Simulation summary

Calculations on conduction electrons in Tl6TeO12 (R-3, #148) with r²SCAN + SOC (remark: The undoped crystal's own electrons and holes change the coefficient by 10 μV/K or more up to 10¹⁸ per cm³ at 300 K, up to 10¹⁹ at 600 K and up to 10¹⁹ at 900 K, and the second set's often at heavier doping and lower temperature too. Those values hang on the gap, and on giving electrons and holes the same relaxation time. r2SCAN usually makes a gap too narrow. HSE06 gives these bands a gap of 0.81 eV) yield a S (600 K, doping 1e+18 cm⁻³) of -99 μV K⁻¹, a S (600 K, doping 1e+19 cm⁻³) of -95 μV K⁻¹ and a S (600 K, doping 1e+20 cm⁻³) of -48 μV K⁻¹.

With r²SCAN + SOC, we obtain for electrons in Sr2ZnS3 (Pnma) a maximum S²σ/τ at 300 K of 3.5 ×10¹⁰ W/(m K² s), a maximum S²σ/τ at 600 K of 10 ×10¹⁰ W/(m K² s) and a maximum S²σ/τ at 900 K of 20 ×10¹⁰ W/(m K² s).